Calculated properties

crystal & space group & system & theory & remark & result \\
\hline
cubic Cs2NaTiCl6 & No. 225 & pressurized to 6 GPa & PBEsol & - & net magnetization 0.10 Bohr magnetons per atom \\
rhombohedral InGaAs2 & No. 166 & (11-20) in-plane biaxial strain of -0.75% & r2SCAN & - & lattice parameter c 18.95 Å; crystallographic density Dx 6.686 g cm⁻³; mean nearest-neighbor separation 2.693 Å; minimum first-shell coordination distance d_min of As 2.650 Å; longest As–X distance (X = first-shell neighbor) 2.833 Å; ε⊥ (normal to the (11-20) plane) 0.793 % \\
BaSb & P-62m & - & SCAN+rVV10 & - & V/N 42.9 Å3/atom \\
YAlO3 & Pnma & +1% biaxial strain in the (001) plane & PBEsol & - & harmonic mean of the directional hole effective masses 1.114 m_0; total energy per atom referenced to zero strain 2.051 meV atom⁻¹; average of the two in-plane principal stresses (tension taken as positive) 3.485 GPa \\
Pd3WSe5 & R3 & - & PBEsol+DMFT & - & largest long-lived d-shell local moment in the paramagnetic state 0.039 Bohr magnetons; instantaneous d-shell moment (maximum over sites) 0.824 Bohr magnetons; effective mass enhancement 1.034 \\
triclinic C8H6IN & No. 2 & - & SOGGA11 & doubtful: it includes the strain energy of another functional's geometry & E_form 0.10 eV/atom \\
tetragonal LaMnPdSb2 & No. 129 & - & HSE06 & - & DOS near EF (about ±0.2 eV) 0.230 states/eV per atom; degree of spin polarisation around EF 52.38 %; maximum spin magnetic moment on a single atom 4.064 Bohr magnetons \\
tetragonal Cs2VBr4I2 & No. 139 & - & SevenNet-l3i5 (machine-learned potential) & - & stiffness matrix element C44 3.38 GPa; Poisson's ratio (Voigt–Reuss–Hill average) 0.309; polycrystalline longitudinal elastic wave velocity vl 1.601 km/s; isotropic aggregate VS 0.842 km/s; θD from the mean sound velocity 82.25 K \\